Simulation summary

Crystal & Space group & Theory & Remark & Energy of formation [eV/atom] \\
\hline
BaPtSO$_6$ & P312 & MS1 & - & -1.4 \\
BeCdZn2Te4 & Cm & PET-OMat-S (machine-learned potential) & - & -0.4 \\
cesium tellurate (Cs$_2$TeO$_4$) & I$\bar{4}$2m & SevenNet-0+D3(BJ) (machine-learned potential) & - & -1.4 \\
VRh & Pmma & r2SCAN & - & -0.4 \\
BeCu2SnS4 & I-42m & HSE06 & - & -0.6 \\
RbAuSeTe$_2$ & C2/c & LDA & doubtful: it includes the strain energy of another functional's geometry & -0.3 \\
La$_6$SbPSe$_4$ & C2/m & PET-OMat-S (machine-learned potential) & - & -1.8 \\
BaSr$_2$GaO & P4/mmm & revTPSS & - & -1.2 \\
Cd$_3$SeTe$_2$ & Immm & PET-OMAD-S (machine-learned potential) & - & -0.3 \\
CuAlC$_4$N$_4$ & P$\bar{4}$3m & r2SCAN & - & 0.1 \\
Ti$_3$Mo$_3$IrAl & R3 & TM & - & -0.4 \\
Ga5N2PAs2 & Cm & PBEsol & - & -0.2 \\
Ba$_2$SrCdS$_4$ & Cmmm & r2SCAN & - & -1.9 \\
Rh$_2$ZnGe & P4/mmm & PBEsol & - & -0.5 \\
GeS$_2$O$_8$ & C2/m & LDA & - & -1.5 \\
La$_2$CoNi$_5$Cu$_4$ & Cmmm & PBEsol & - & -0.2 \\